{"formula": "C7H8CuIN2O", "sg": "P-1", "case": "(01-1) surface, ending in H (out of OH2) over OH (out of OH2) and CH", "xc": "r2SCAN+rVV10", "theoretical energy gap at the surface [eV]": 1.71}
{"formula": "Ge₂O₇S", "sg": "Pmn2₁", "case": "(0 1 0)-oriented surface, O (out of 3 O) termination above S, 2 O (out of 3 O) and O", "xc": "r2SCAN+rVV10", "theoretical energy gap at the surface [eV]": 3.89}
{"formula": "SrBr₂·H₂O", "sg": "Pnma", "case": "(1 0 1)-oriented surface, H termination above Br, O and H", "xc": "DFT (r2SCAN)", "theoretical energy gap at the surface [eV]": 4.73}
{"formula": "CoCs₂O₃", "sg": "Cmce", "case": "(0 1 0)-oriented surface, Cs termination above O", "xc": "r2SCAN+U", "theoretical energy gap at the surface [eV]": 1.67}
{"formula": "C₁₂H₈N₄S₄Zn", "sg": "C2/c", "case": "(1 1 0)-oriented surface, H termination above S (out of CS), S, C (out of CS), S and C", "xc": "r2SCAN+rVV10", "theoretical energy gap at the surface [eV]": 2.96}
{"formula": "Sr2YbSbO6", "sg": "P21/c", "case": "(10-1) surface, ending in O over O and O", "xc": "DFT (r2SCAN)", "theoretical energy gap at the surface [eV]": 0.70}
{"formula": "K₃CO₃F", "sg": "R3̄c", "case": "(0001)-oriented surface, a half layer of F termination above K₃CO₃", "xc": "DFT (r2SCAN)", "theoretical energy gap at the surface [eV]": 3.81}
{"formula": "V₂Cu₂O₇", "sg": "P1̄", "case": "(0 1 0)-oriented surface, O termination above O and Cu₂O", "xc": "DFT (r2SCAN)", "theoretical energy gap at the surface [eV]": 1.08}
{"formula": "C₁₈H₆Ca₃O₁₂", "sg": "R3̄", "case": "(011̄5)-oriented surface, O (out of CO₃) termination above CO₂ (out of CO₃), H and HC₃O", "xc": "r2SCAN+rVV10", "theoretical energy gap at the surface [eV]": 2.21}
{"formula": "Ni5O6", "sg": "C2/m", "case": "(10-1) surface, ending in Ni5O6 over Ni5O6", "xc": "DFT (r2SCAN)", "theoretical energy gap at the surface [eV]": 0.13}
{"formula": "Y₂GeO₅", "sg": "C2/c", "case": "(0 0 1)-oriented surface, Y termination above O", "xc": "DFT (r2SCAN)", "theoretical energy gap at the surface [eV]": 4.55}
{"formula": "Li2MnSiO4", "sg": "Pmn21", "case": "(120) surface, ending in Li over MnO, O and LiO", "xc": "r2SCAN+U", "theoretical energy gap at the surface [eV]": 3.23}